Calculations on cubic K2SnCl6 (Fm-3m) (+1% uniaxial strain along [111]) with PET-OMat-S (machine-learned potential) yield an energy relative to the unstrained cell of 0.153 meV/atom and a uniaxial stress, positive in tension of 0.165 GPa.
Calculations on Ru₈CuAl₇ (I4/mmm) (biaxial ε∥ = +0.5%, (001) plane) with PET-OMat-S (machine-learned potential) yield an energy relative to the unstrained cell of 0.562 meV/atom and a mean in-plane stress, positive in tension of 1.321 GPa.
With PBE+D3(BJ), we obtain for Sn₃MgO₄ (Amm2) (under biaxial strain of +1.6% in the (001) plane, other dimensions fixed) an energy relative to the unstrained cell of 3.986 meV/atom and a mean in-plane stress, positive in tension of 2.498 GPa.
Calculations on ordered RbCl₀.₅Br₀.₅ (P4/mmm) (under biaxial strain of +3% in the (001) plane, other dimensions fixed) with GGA-PBE yield an energy relative to the unstrained cell of 7.227 meV/atom and a mean in-plane stress, positive in tension of 1.060 GPa.
With DFT-LDA, we obtain for ordered MoS₀.₅SeTe₀.₅ (P3m1) (biaxial ε∥ = +0.5%, (0001) plane) an energy relative to the unstrained cell of 0.713 meV/atom and a mean in-plane stress, positive in tension of 1.128 GPa.
With rSCAN, we obtain for ordered Ge₀.₅Si₀.₅O₂ (I4̄) (under biaxial strain of -3% in the (001) plane, other dimensions fixed) (remark: doubtful: it includes the strain energy of another functional's geometry) an energy relative to the unstrained cell of 5.729 meV/atom.
Calculations on NbP (I41md) (+0.5% biaxial strain in the (100) plane) with GGA-PBEsol yield an energy relative to the unstrained cell of 0.629 meV/atom and a mean in-plane stress, positive in tension of 1.589 GPa.
With GGA-PBE, we obtain for Ge3Sn (P-3m1) (+1.6% biaxial strain in the (0001) plane) an energy relative to the unstrained cell of 4.688 meV/atom and a mean in-plane stress, positive in tension of 1.816 GPa.
With PET-MAD-S 1.6+D3(BJ) (machine-learned potential), we obtain for a freestanding sheet of ordered Mg₀.₅Cd₀.₅Cl₂ (uniaxial strain of +2% in the sheet plane, transverse to the shortest primitive vector) an energy relative to the unstrained cell of 1.613 meV/atom and a uniaxial stress, positive in tension of 0.629 N/m.
Calculations on Ga2S2Te (I41md) (+2.4% biaxial strain in the (001) plane, other dimensions held) with PET-OMat-S+D3(BJ) (machine-learned potential) yield an energy relative to the unstrained cell of 6.063 meV/atom and a mean in-plane stress, positive in tension of 1.492 GPa.
Calculations on Sr2HfSnO6 (I4/m) (+2% uniaxial strain along [110]) with SevenNet-0+D3(BJ) (machine-learned potential) yield an energy relative to the unstrained cell of 3.561 meV/atom and a uniaxial stress, positive in tension of 4.143 GPa.
With PET-OMat-S (machine-learned potential), we obtain for MoGeSi (P21/m) (+3% uniaxial strain along [100], other dimensions held) an energy relative to the unstrained cell of 10.72 meV/atom and a uniaxial stress, positive in tension of 7.390 GPa.
With GGA-PBEsol, we obtain for InAl3O6 (R32) (+2% biaxial strain in the (0001) plane, other dimensions held) an energy relative to the unstrained cell of 12.51 meV/atom and a mean in-plane stress, positive in tension of 10.39 GPa.
Calculations on PdNi3 (C2/m) (+0.8% uniaxial strain along [001]) with MEAM (force field) yield an energy relative to the unstrained cell of 0.292 meV/atom and a uniaxial stress, positive in tension of 0.988 GPa.
Calculations on TiRu₂Al (P4/mmm) (+2% [001] uniaxial strain) with SevenNet-0 (machine-learned potential) yield an energy relative to the unstrained cell of 2.325 meV/atom and a uniaxial stress, positive in tension of 2.673 GPa.
With rigid-ion Morse (force field), we obtain for ordered Ge₀.₂₅Si₀.₇₅O₂ (C2) (biaxial ε∥ = +2%, (001) plane) an energy relative to the unstrained cell of 1.175 meV/atom and a mean in-plane stress, positive in tension of 0.548 GPa.
Calculations on Al₂GaP₂As (P3m1) (+1% [112̄0] uniaxial strain) with GGA-PBE yield an energy relative to the unstrained cell of 0.771 meV/atom and a uniaxial stress, positive in tension of 1.175 GPa.
Calculations on ScInY₂O₆ (R3) (biaxial ε∥ = -1%, (101̄0) plane) with PET-OMat-S (machine-learned potential) yield an energy relative to the unstrained cell of 1.750 meV/atom and a mean in-plane stress, positive in tension of -2.066 GPa.
With RPBE, we obtain for InGa₂As₃ (I4̄m2) (biaxial ε∥ = -1.6%, (001) plane) an energy relative to the unstrained cell of 4.028 meV/atom and a mean in-plane stress, positive in tension of -1.465 GPa.
Calculations on CuSbS₂ (Pnma) (+3.6% [100]/[001] shear strain) with PET-MAD-S 1.6 (machine-learned potential) yield an energy relative to the unstrained cell of 1.748 meV/atom and a shear stress of 0.763 GPa.
Calculations on 3C-SiC (F-43m) (-1% biaxial strain in the (111) plane) with GGA-PBE yield an energy relative to the unstrained cell of 4.024 meV/atom and a mean in-plane stress, positive in tension of -6.003 GPa.
Calculations on ordered In₀.₅Ga₁.₅O₃ (Cm) (biaxial ε∥ = +3.6%, (100) plane) with GGA-PBE yield an energy relative to the unstrained cell of 12.36 meV/atom and a mean in-plane stress, positive in tension of 3.714 GPa.
Calculations on Cd4SSe2Te (Pm) (+1% biaxial strain in the (001) plane) with GGA-PBEsol yield an energy relative to the unstrained cell of 1.027 meV/atom and a mean in-plane stress, positive in tension of 0.688 GPa.
Calculations on Bi₄PO₄Cl (C2/m) (under biaxial strain of -3% in the (001) plane, other dimensions fixed) with GGA-PBE yield an energy relative to the unstrained cell of 19.14 meV/atom and a mean in-plane stress, positive in tension of -5.338 GPa.